DFT-r2SCAN predicts that Hf-site Si in baddeleyite-type HfO₂ (overall spin moment 1 μB when the defect charge is +1, 0 μB when it is 0) (remark: this method missed its lab check) has a transition level ε(+/0) measured from the VBM of 0.08 eV and a transition level ε(+/0) measured down from the CBM of 4.50 eV.

DFT-HSE06 gives Sn_O in free-standing monolayer SnO (remark: the same atoms are lower as another defect; such values missed their lab check) a transition level ε(+/0) measured from the VBM of 1.34 eV, a transition level ε(+/0) measured down from the CBM of 2.65 eV, a CTL (+1/0) w.r.t. vacuum of -4.76 eV, a transition level ε(0/-) measured from the VBM of 2.42 eV, a transition level ε(0/-) measured down from the CBM of 1.57 eV and a CTL (0/-1) w.r.t. vacuum of -3.68 eV.

DFT-HSE06 predicts that O-site C in cubic Sc₂O₃ (remark: the host's gap may be too narrow) has a transition level ε(2+/+) measured from the VBM of 3.04 eV, a transition level ε(2+/+) measured down from the CBM of 2.68 eV, a transition level ε(-/2-) measured from the VBM of 3.89 eV and a transition level ε(-/2-) measured down from the CBM of 1.83 eV.

dielectric-dependent range-separated hybrid r²SCAN gives substitutional defect Si_Sn in an unsupported 1T-SnSe₂ sheet one monolayer thick (remark: such values missed their lab check) a transition level ε(2+/0) measured from the VBM of 0.52 eV, a transition level ε(2+/0) measured down from the CBM of 1.84 eV and a CTL (+2/0) w.r.t. vacuum of -6.53 eV.

r²SCAN with HSE06 band edges + a polaron self-interaction correction gives Pb-site Zn in Pb₂ZrTiO₆ (R3m, No. 160) (3a site, CN = 9 (O), d_avg = 2.77 Å) (remark: may be too deep; the host's gap is unsure; the carriers probably lie mostly on the host's atoms) a transition level ε(+/0) measured from the VBM of 0.50 eV and a transition level ε(+/0) measured down from the CBM of 3.38 eV.

DFT-HSE06 gives interstitial Ar in polar orthorhombic ZrO₂ (remark: the carriers may be the host's own; a lower state may be missing; the host's gap may be too narrow; the guest may have taken a host atom's site; this method missed its lab check) a transition level ε(2+/0) measured from the VBM of 1.77 eV and a transition level ε(2+/0) measured down from the CBM of 3.76 eV.

DFT-r2SCAN predicts that Al-site Re in wurtzite AlN (charge-state-specific ground-state geometry) (remark: not checked against measurements) has a transition level ε(2+/+) measured from the VBM of 1.91 eV, a pressure coefficient of ε(+2/+1) − E_V of -7 meV/GPa and a pressure coefficient of the (+2/+1) transition level relative to the conduction band, as depth below the CBM of 49 meV/GPa.

r²SCAN+rVV10 with HSE06 band edges predicts that interstitial C in t-Te (remark: an unsure finite-size correction; a lower state may be missing; spin-orbit coupling matters here, and is left out; a charge may not be stable; this method missed its lab check) has a transition level ε(2+/+) measured from the VBM of 0.16 eV, a transition level ε(2+/+) measured down from the CBM of 0.45 eV, a transition level ε(+/0) measured from the VBM of 0.25 eV, a transition level ε(+/0) measured down from the CBM of 0.36 eV, a transition level ε(0/-) measured from the VBM of 0.40 eV and a transition level ε(0/-) measured down from the CBM of 0.21 eV.